Relaxed structures from a DFT study of randomly placed Sn atoms on Si sites in TiSi2 (Fddd); 11.9 per 100 lattice sites, or 18% of the Si sites

They can include metastable forms, forms that only their symmetry keeps from distorting, and reference structures, such as a clean host or a free molecule. Many lattices were held, and may come from another functional. Learned potentials proposed many of the starting structures, and made any amorphous part.

A periodic cell (115 Si, 25 Sn and 70 Ti atoms), relaxed in PBEsol with the lattice free:
210
Lattice="-4.9047 -12.6057 4.3509 4.9226 4.2027 13.0752 -12.2994 8.4186 4.3514" pbc="T T T"
Si -3.72 0.676 2.138
Si -1.221 -3.445 2.18
Ti -3.705 -2.032 2.188
Si -1.373 -0.659 2.238
Si -2.584 -6.949 4.246
Ti -0.002 0.022 4.187
Si -2.541 1.425 4.218
Ti -4.869 0.02 4.322
Si -9.835 2.742 4.328
Si -4.856 2.756 4.316
Ti -7.344 4.243 4.265
Si -4.892 -11.136 4.367
Ti -4.921 -8.401 4.367
Ti -7.393 -4.272 4.357
Si -4.881 -2.852 4.378
Sn -7.361 -1.361 4.374
Si -2.494 -1.362 4.368
Si -7.243 1.532 4.437
Sn -9.763 5.621 4.394
Si -5.078 -5.677 4.476
Ti -2.41 -4.157 4.451
Ti -6.222 6.354 6.442
Ti -6.088 -10.514 6.516
Sn -8.555 -9.061 6.469
Si -11.073 -7.609 6.48
Si -6.092 -7.645 6.542
Ti -3.728 -6.274 6.53
Ti -8.602 -6.215 6.499
Si -11.02 -4.917 6.477
Si -6.155 -4.861 6.534
Si -8.567 -3.479 6.529
Si -3.729 -3.504 6.525
Ti -1.322 -2.158 6.513
Ti -11.019 -2.111 6.54
Si -3.742 -0.779 6.521
Sn -13.533 -0.705 6.539
Si -6.13 0.6 6.506
Si -11.06 0.772 6.52
Sn -1.265 0.754 6.469
Ti -8.664 2.073 6.466
Ti -3.669 2.102 6.503
Ti 1.273 2.135 6.541
Sn -6.067 3.537 6.482
Si -3.753 -9.145 6.578
Si -1.328 -4.886 6.609
Ti -6.105 -2.136 6.605
Si -8.707 -0.668 6.624
Ti -13.43 2.164 6.601
Si -11.063 3.503 6.556
Si -1.271 3.544 6.597
Si -8.539 4.916 6.597
Si -3.598 4.882 6.586
Ti -11.07 6.318 6.647
Si -4.946 -7.016 8.647
Si -7.258 -5.656 8.582
Si -12.216 -5.499 8.619
Ti -9.877 -4.156 8.595
Si -2.569 -2.824 8.61
Ti -7.297 -0.131 8.632
Si -4.929 1.341 8.609
Si -9.973 1.419 8.608
Ti -9.826 4.224 8.647
Si -12.403 5.67 8.638
Si -9.698 7.003 8.601
Si -4.926 -9.765 8.738
Ti -2.454 -8.477 8.736
Si -9.797 -6.998 8.676
Ti -0.017 -4.269 8.731
Ti -4.919 -4.211 8.694
Ti -14.71 -4.087 8.688
Si -12.288 -2.79 8.693
Si -7.389 -2.841 8.69
Si -9.826 -1.393 8.725
Si -4.912 -1.378 8.702
Si -0.08 -1.431 8.732
Ti -2.47 -0.082 8.68
Ti -12.185 0.008 8.704
Si -2.46 2.8 8.732
Si 2.388 2.913 8.74
Si -7.399 5.636 8.693
Ti -7.315 -8.382 8.771
Si -2.498 -5.611 8.756
Si -14.845 -1.38 8.811
Si 0.045 1.415 8.782
Sn -7.423 2.749 8.776
Si -12.311 2.857 8.764
Ti -4.816 4.15 8.793
Ti -0.053 4.165 8.815
Si -2.402 5.546 8.753
Sn -4.959 6.989 8.787
Si -13.479 -4.891 10.822
Sn -8.562 -4.903 10.774
Si -15.961 -3.473 10.84
Si -11.087 -3.443 10.843
Si -6.152 -3.448 10.8
Ti -3.699 -2.092 10.799
Ti 1.189 -2.113 10.828
Si -1.16 -0.633 10.842
Sn -13.571 0.709 10.836
Sn -8.585 0.709 10.837
Sn -11.043 7.717 10.796
Si -8.635 9.173 10.786
Sn -3.676 -7.657 10.948
Ti -6.138 -6.296 10.868
Ti -1.229 -6.313 10.918
Si -3.778 -4.855 10.938
Sn -1.283 -3.474 10.901
Ti -13.507 -2.157 10.873
Ti -8.579 -2.095 10.869
Si -11.064 -0.8 10.897
Si -6.118 -0.811 10.9
Sn -3.654 0.759 10.881
Si 1.195 0.766 10.888
Ti -11.059 2.065 10.893
Ti -1.178 2.176 10.915
Si 1.225 3.53 10.923
Si -3.651 3.584 10.932
Sn -11.093 4.866 10.879
Si -6.129 4.919 10.883
Si -1.199 4.959 10.922
Ti -8.534 6.317 10.871
Ti -6.072 2.162 10.986
Si -8.634 3.584 10.997
Ti -3.612 6.292 10.968
Si -6.243 7.8 10.957
Ti -12.31 -4.15 13.03
Si -14.768 -2.813 13.018
Si -9.806 -2.757 13.011
Si -12.305 -1.354 13.046
Si -2.399 -1.317 13.03
Ti -0.067 0.068 13.026
Ti -2.386 4.203 13.013
Si -4.934 5.604 12.993
Si -7.233 6.86 12.968
Ti -9.919 8.491 13.039
Si -4.928 -5.687 13.1
Si 0.02 -5.581 13.074
Ti -7.333 -4.19 13.108
Sn -4.874 -2.822 13.094
Si -7.389 -1.322 13.078
Ti -9.829 -0.045 13.066
Ti -4.9 0.034 13.079
Si -12.318 1.43 13.076
Si -2.363 1.441 13.144
Si -7.377 1.477 13.082
Si 2.375 1.451 13.07
Si -9.848 2.792 13.074
Si -4.876 2.84 13.11
Si 0.033 2.862 13.058
Ti -7.346 4.201 13.082
Ti 2.41 4.241 13.083
Si 0.003 5.618 13.075
Si -9.737 5.665 13.13
Si -2.438 7.033 13.092
Ti -4.867 8.382 13.065
Sn -7.378 9.83 13.063
Si -2.355 -6.978 13.21
Ti -2.451 -4.265 13.174
Si -0.016 -2.829 13.155
Ti -11.012 -2.132 15.142
Sn -8.53 7.751 15.148
Si -6.142 -4.933 15.246
Si 1.159 -3.579 15.226
Si -8.596 -3.498 15.236
Si -8.599 -0.82 15.241
Si -3.635 -0.78 15.218
Ti -3.684 2.036 15.21
Si -1.109 3.497 15.151
Si -11.028 3.559 15.201
Si -8.587 4.847 15.249
Ti -6.128 6.293 15.226
Si -3.655 7.772 15.235
Ti -8.728 10.62 15.243
Si -1.208 -7.672 15.324
Ti -3.68 -6.288 15.271
Si -1.188 -4.921 15.26
Ti -6.189 -2.167 15.314
Ti -1.286 -2.135 15.284
Si -13.51 -0.782 15.27
Sn -11.046 0.716 15.31
Sn -6.156 0.689 15.294
Si -1.287 0.786 15.277
Ti -8.613 2.159 15.26
Si -6.162 3.542 15.258
Sn -3.646 4.92 15.275
Ti -1.206 6.334 15.258
Si -6.04 9.082 15.256
Si -3.588 -3.543 15.357
Sn 1.129 -0.662 15.377
Si -2.331 -5.638 17.332
Ti -4.969 -4.169 17.355
Si -7.383 -2.852 17.411
Si -9.79 -1.356 17.374
Si -4.907 -1.391 17.393
Si -7.283 2.76 17.361
Ti -9.878 4.147 17.352
Si -7.336 5.535 17.427
Sn -9.846 6.975 17.441
Si -2.471 -2.841 17.466
Ti -7.423 -0.058 17.499
Ti -12.354 0.066 17.534
Si -4.858 1.347 17.523
Si -9.721 1.421 17.549
Ti -4.985 4.185 17.507
Ti -7.323 8.362 17.496
Sn -7.407 11.279 17.451
Ti -8.548 -2.061 19.511
Si -10.954 -0.666 19.527
Si -8.548 0.642 19.633
Ti -11.1 2.085 19.624

A periodic cell (115 Si, 25 Sn and 70 Ti atoms), relaxed in PBEsol with the lattice free:
210
Lattice="-12.2782 -4.2086 0.0001 2.4546 -12.6234 8.7146 -2.4576 8.4225 13.0828" pbc="T T T"
Sn -6.25 -3.58 2.07
Ti -3.611 -2.086 2.119
Si -1.178 -0.639 2.133
Ti -10.962 -6.412 2.199
Si -8.575 -5.188 2.19
Sn -10.889 -3.593 2.23
Sn -1.17 -3.491 2.179
Ti -8.522 -2.025 2.257
Si -6.233 -0.578 2.324
Si 0.124 -5.601 4.267
Ti -2.493 -4.322 4.316
Ti -9.814 -8.421 4.378
Si -7.406 -7.08 4.401
Si -4.964 -5.675 4.379
Si -9.817 -5.589 4.4
Ti -7.45 -4.289 4.432
Ti -12.239 -4.218 4.448
Sn -4.991 -2.778 4.353
Si -12.262 -1.509 4.387
Sn -2.403 -1.371 4.428
Ti -4.952 0.124 4.425
Si -2.49 1.443 4.412
Ti -5.034 -8.379 4.476
Si -2.349 -6.934 4.487
Si 0.156 -2.835 4.503
Si -9.701 -2.733 4.471
Si -7.426 -1.283 4.453
Sn -8.58 -11.961 6.4
Ti -11.022 -10.544 6.509
Ti -6.089 -10.405 6.55
Si 1.161 -9.201 6.479
Si -1.234 -7.828 6.525
Si -8.653 -3.533 6.527
Si -6.218 0.744 6.55
Ti -3.751 2.072 6.544
Ti -1.2 -10.498 6.598
Si -3.748 -9.104 6.617
Si -8.59 -9.037 6.579
Si -10.943 -7.646 6.626
Si -6.191 -7.645 6.595
Ti -3.749 -6.387 6.563
Ti -8.594 -6.284 6.577
Sn -1.16 -4.961 6.565
Si -11.013 -4.935 6.576
Si -6.197 -4.95 6.604
Ti -10.995 -2.12 6.573
Ti -6.187 -1.978 6.587
Si -8.604 -0.71 6.629
Si -1.19 0.641 6.557
Si -10.971 0.778 6.639
Sn -1.192 3.504 6.594
Sn -3.669 -3.461 6.69
Ti -1.105 -2.06 6.686
Si -3.827 -0.563 6.656
Sn -7.235 -14.096 8.536
Sn -9.892 -15.427 8.631
Ti -9.981 -12.528 8.6
Si -0.125 -6.96 8.606
Si -5.104 1.48 8.615
Si -9.878 -9.722 8.718
Ti -2.491 -8.379 8.722
Si -4.974 -7.027 8.741
Ti -9.849 -4.214 8.741
Si -12.249 -2.821 8.709
Ti -2.362 -0.054 8.657
Ti -7.375 0.056 8.745
Si -7.42 2.86 8.736
Sn -2.611 -14.057 8.754
Ti -0.01 -12.623 8.76
Ti -4.896 -12.516 8.753
Sn -7.355 -11.112 8.813
Si -2.455 -11.139 8.765
Si -4.877 -9.703 8.758
Si -0.077 -9.69 8.755
Ti -7.382 -8.321 8.761
Si -9.785 -6.996 8.772
Si -7.398 -5.648 8.757
Si -2.631 -5.626 8.782
Si -12.194 -5.547 8.767
Ti 0.056 -4.131 8.809
Sn -7.385 -2.823 8.777
Si -4.892 -1.376 8.77
Si -9.845 -1.324 8.772
Ti -12.149 0.009 8.833
Si -9.786 1.396 8.758
Si -2.598 2.659 8.806
Ti -4.989 4.162 8.773
Ti -4.96 -4.264 8.861
Si -2.289 -2.757 8.881
Ti -1.367 -6.31 10.814
Sn -3.765 0.668 10.784
Ti -1.127 2.15 10.839
Sn -8.586 -13.224 10.921
Si -1.249 -11.901 10.934
Ti -3.715 -10.485 10.932
Si -1.348 -9.166 10.9
Si -6.16 -9.087 10.925
Si -10.914 -8.913 10.852
Si -3.773 -7.707 10.859
Si -8.561 -7.591 10.929
Sn 1.158 -7.565 10.894
Ti -11.031 -6.254 10.913
Ti -6.159 -6.285 10.899
Si -8.599 -4.895 10.905
Si -3.708 -4.929 10.942
Si -11.036 -3.462 10.892
Ti -3.689 -2.188 10.91
Si -6.245 -0.774 10.917
Si -10.988 -0.744 10.936
Si -1.151 -0.719 10.88
Si -8.619 0.713 10.905
Ti -11.037 2.102 10.901
Ti -6.205 2.129 10.886
Si -8.631 3.439 10.861
Si -3.693 3.596 10.922
Si -6.191 4.841 10.864
Ti 1.105 -10.512 10.978
Ti -8.609 -10.323 11.025
Si -6.087 -3.536 11.02
Si -1.191 -3.532 10.962
Ti -8.648 -2.073 10.987
Si -13.341 0.657 11.009
Ti -3.68 6.312 10.961
Si -6.035 -11.84 11.056
Si -2.657 -6.982 12.929
Si -9.887 5.389 12.872
Ti -0.073 -8.533 13.006
Si -9.806 -5.573 13.049
Si -9.861 -2.837 13.049
Si -2.408 -1.49 13.002
Si -7.443 1.35 12.997
Ti -12.191 4.037 12.966
Ti -7.335 4.081 12.98
Ti -2.382 4.229 13.013
Si -4.963 5.564 12.984
Si -4.911 -11.157 13.14
Si -7.317 -9.732 13.13
Si -2.52 -9.749 13.102
Ti -9.756 -8.377 13.081
Ti -4.933 -8.393 13.079
Si -7.343 -7.012 13.07
Si -4.968 -5.576 13.057
Sn -0.008 -5.6 13.061
Ti -12.217 -4.236 13.053
Ti -7.384 -4.2 13.066
Ti -2.506 -4.194 13.074
Si -4.891 -2.84 13.053
Si 0.038 -2.723 13.064
Si -12.182 -1.363 13.055
Si -7.41 -1.398 13.088
Ti -4.956 -0.113 13.05
Ti -9.805 -0.042 13.095
Si -12.208 1.333 13.104
Sn -2.392 1.399 13.115
Si -9.8 2.766 13.059
Si -4.944 2.799 13.093
Si -2.391 6.929 13.085
Ti -7.31 -12.569 13.207
Si -9.658 -11.194 13.217
Si -8.714 -3.551 15.1
Ti -6.146 -2.2 15.091
Si -3.524 -0.709 15.115
Si -11.045 -7.684 15.211
Si -6.148 -7.674 15.241
Sn -1.357 -7.666 15.169
Ti -8.604 -6.312 15.192
Ti -3.771 -6.254 15.208
Si -11.055 -4.983 15.186
Si -6.167 -4.941 15.18
Si -3.711 -3.47 15.211
Ti -11.034 -2.131 15.234
Ti -1.224 -2.097 15.204
Si -13.399 -0.77 15.206
Si -6.163 3.5 15.242
Ti -6.148 -10.494 15.291
Ti -10.914 -10.405 15.29
Si -3.793 -9.16 15.274
Si -8.554 -9.112 15.25
Si -1.302 -4.766 15.302
Si -8.65 -0.803 15.292
Si -1.086 0.626 15.297
Si -11.026 0.654 15.279
Sn -6.147 0.679 15.298
Ti -8.654 1.998 15.262
Ti -3.676 2.078 15.355
Si -9.804 -7.042 17.317
Si -7.339 -5.722 17.307
Si -12.301 -5.575 17.349
Si -2.432 -5.641 17.325
Ti -9.824 -4.311 17.267
Ti -4.93 -4.283 17.289
Si -12.337 -2.756 17.328
Si -9.714 -9.743 17.445
Ti -7.341 -8.421 17.402
Si -4.903 -7.063 17.375
Ti 0.026 -4.138 17.396
Sn -7.436 -2.86 17.356
Si -2.444 -2.852 17.382
Sn -4.884 -1.358 17.384
Ti -2.419 0.029 17.391
Sn 0.096 -7.03 17.512
Si -9.904 -1.346 17.454
Ti -11.066 -6.409 19.387
Si -8.389 -4.849 19.417
Si -8.651 -7.729 19.48
Ti -6.213 -6.399 19.469
Sn -3.684 -4.925 19.529
Si -1.275 -3.483 19.484
Si -11.051 -9.168 19.57
Si -6.098 -3.381 19.674

A periodic cell (115 Si, 25 Sn and 70 Ti atoms), relaxed in PBEsol with the lattice free:
210
Lattice="-12.2808 0.0047 -4.3553 -2.4522 -12.6211 8.7135 -2.4577 8.4091 13.0617" pbc="T T T"
Ti -11.019 -2.082 -2.135
Si -11.05 0.772 -2.126
Si -8.684 -0.688 -2.046
Ti -2.494 -0.001 -0.075
Ti -9.758 -4.171 0.011
Si -12.298 -2.757 0.016
Si -7.375 -2.821 0.029
Ti -7.337 -0.027 0.006
Si -9.769 1.314 -0.007
Si -9.828 -1.414 0.058
Si -4.919 -1.391 0.05
Ti -12.221 -0.054 0.093
Ti -6.119 1.999 2.012
Si -13.507 -7.793 2.121
Si -6.175 -3.487 2.147
Si -8.692 0.529 2.085
Si -3.775 0.632 2.12
Si -13.587 0.685 2.117
Ti -10.966 -6.357 2.204
Sn -13.506 -4.926 2.201
Si -8.577 -4.946 2.177
Si -11 -3.476 2.186
Ti -8.6 -2.155 2.182
Ti -3.737 -2.159 2.192
Ti -13.472 -2.044 2.213
Si -11.063 -0.787 2.23
Si -6.164 -0.777 2.184
Sn -1.253 -0.749 2.204
Ti -11.005 1.968 2.184
Si -13.542 3.42 2.209
Ti -9.91 -8.372 4.198
Ti -2.502 -4.195 4.226
Si -5.029 -2.827 4.243
Si -12.258 -9.819 4.269
Si -12.288 -7.04 4.268
Sn -7.347 -7.035 4.337
Si -9.837 -5.541 4.332
Si -4.872 -5.529 4.333
Ti -7.374 -4.17 4.328
Si -9.839 -2.84 4.34
Si -7.415 -1.486 4.323
Sn -7.424 1.325 4.348
Si -2.463 1.268 4.292
Ti -12.234 -4.201 4.419
Si -12.268 -1.511 4.397
Ti -9.832 -0.101 4.381
Ti -4.894 -0.095 4.367
Sn -12.277 1.28 4.429
Sn -4.93 2.834 4.391
Si -2.566 -1.466 4.458
Si -9.887 2.742 4.464
Ti -12.272 4.173 4.471
Si -13.405 -9.105 6.348
Sn -8.592 -9.098 6.439
Si -11.067 -7.606 6.407
Ti -13.484 -6.358 6.391
Si -10.958 -4.877 6.444
Si -8.658 -3.483 6.421
Ti -6.157 -2.05 6.427
Si -8.581 -12.012 6.538
Ti -6.098 -10.565 6.488
Ti -11.103 -10.539 6.508
Si -3.639 -9.16 6.49
Ti -3.72 -6.411 6.51
Si -6.208 -4.977 6.521
Sn -3.748 -3.475 6.524
Ti -11.031 -2.104 6.546
Si -3.697 -0.67 6.548
Ti -3.681 1.956 6.55
Si -10.945 3.503 6.534
Si -6 -7.743 6.631
Ti -8.635 -6.22 6.577
Si -13.424 -3.46 6.586
Si -13.507 -0.741 6.56
Si -8.579 -0.745 6.558
Si -6.085 0.694 6.615
Ti -13.575 2.04 6.647
Ti -11.139 6.194 6.642
Si -10.933 0.651 6.689
Ti -8.618 2.096 6.67
Si -6.269 3.424 6.701
Si -13.441 4.815 6.689
Si -8.498 4.906 6.715
Si -4.792 -9.884 8.548
Ti -12.179 -8.488 8.502
Si -14.892 -6.832 8.526
Si -7.34 -11.237 8.619
Si -9.808 -9.91 8.641
Ti -2.445 -8.445 8.642
Si -2.428 -11.286 8.678
Sn -14.698 -9.805 8.654
Ti -7.389 -8.368 8.672
Si -9.798 -7.104 8.684
Si -4.903 -7.029 8.734
Si -7.376 -5.654 8.703
Si -2.523 -5.712 8.683
Sn -12.275 -5.606 8.655
Ti -4.985 -4.264 8.732
Ti -9.817 -4.206 8.664
Sn -7.381 -2.801 8.693
Si -12.246 -2.727 8.725
Si -4.885 -1.384 8.688
Si -14.75 -1.348 8.718
Si -9.86 -1.322 8.727
Ti -12.298 -0.061 8.735
Ti -2.509 -0.116 8.731
Ti -7.386 0.06 8.731
Si -4.993 1.317 8.749
Si -14.813 1.351 8.725
Si -14.696 6.939 8.692
Ti -14.723 -4.098 8.803
Si -2.374 -2.84 8.821
Si -9.759 1.346 8.819
Sn -12.248 2.762 8.758
Si -7.406 2.816 8.817
Sn -2.575 2.762 8.817
Ti -14.793 4.196 8.757
Ti -9.781 4.171 8.766
Si -12.325 5.644 8.787
Si -7.31 5.57 8.807
Sn -2.471 5.684 8.817
Sn -9.8 7.059 8.751
Ti -5.047 4.187 8.853
Ti -3.666 -10.531 10.756
Sn -6.062 -9.115 10.773
Si -3.584 -7.783 10.813
Sn -13.584 -7.677 10.76
Si -10.974 -3.412 10.841
Si -6.118 -0.687 10.85
Sn -10.987 -9.149 10.903
Si -8.58 -7.575 10.858
Ti -10.897 -6.185 10.888
Ti -6.168 -6.231 10.862
Si -8.556 -4.856 10.86
Sn -3.662 -4.874 10.93
Si -13.429 -4.692 10.878
Ti -13.501 -2.041 10.862
Ti -8.625 -2.028 10.945
Ti -3.682 -2.021 10.899
Si -11.059 -0.707 10.879
Si -13.52 0.723 10.87
Si -8.552 0.743 10.915
Si -3.699 0.72 10.9
Ti -6.151 2.105 10.916
Si -8.601 3.481 10.947
Si -13.437 3.678 10.881
Si -11.011 4.948 10.915
Si -6.186 7.667 10.893
Si -6.113 -3.424 10.97
Ti -10.985 2.085 10.986
Si -6.177 4.953 10.984
Ti -8.566 6.272 11
Ti -3.798 6.351 11.011
Si -3.837 3.559 11.054
Ti -4.818 -8.334 13.03
Si -7.466 -6.854 12.968
Si -9.728 -5.452 13.039
Ti -12.149 -4.089 12.981
Si -14.841 -2.65 12.953
Si -12.28 -1.362 13.041
Si -7.232 -1.405 12.962
Ti -14.743 -0.04 13.015
Ti -9.858 0.04 12.961
Si -12.245 1.334 13.033
Sn -14.654 2.765 12.964
Si -5.086 -5.581 13.134
Sn -14.715 -5.478 13.072
Ti -7.361 -4.136 13.075
Si -9.789 -2.766 13.074
Si -4.878 -2.795 13.073
Ti -4.922 0.007 13.057
Si -7.365 1.383 13.056
Si -9.818 2.838 13.08
Si -4.976 2.791 13.087
Ti -7.39 4.205 13.09
Si -4.948 5.57 13.124
Ti -9.744 -8.286 13.2
Sn -12.164 -6.989 13.155
Ti -3.713 -6.225 15.104
Si -11.125 0.71 15.107
Sn -6.25 -7.741 15.209
Si -10.918 -4.884 15.15
Sn -13.52 -3.498 15.247
Si -8.575 -3.523 15.241
Si -3.72 -3.461 15.24
Ti -16.023 -2.105 15.193
Ti -11.052 -2.092 15.233
Ti -6.095 -2.102 15.22
Sn -8.551 -0.668 15.176
Si -3.703 -0.708 15.218
Si -13.531 -0.65 15.154
Si -6.101 0.786 15.238
Ti -3.751 2.066 15.166
Ti -8.542 2.202 15.163
Si -6.162 3.477 15.207
Si -3.7 4.815 15.233
Ti -8.641 -6.273 15.257
Si -16.115 -4.888 15.348
Si -6.165 -4.821 15.276
Ti -9.767 -4.205 17.412
Ti -4.952 -4.074 17.429
Si -7.339 -2.829 17.389
Si -9.736 -1.564 17.369
Si -4.928 -1.335 17.385
Si -4.935 1.352 17.388
Si -7.434 -5.525 17.462
Ti -14.814 -4.217 17.524
Si -12.182 -2.691 17.494
Ti -7.278 0.012 17.476
Si -6.167 -3.468 19.592
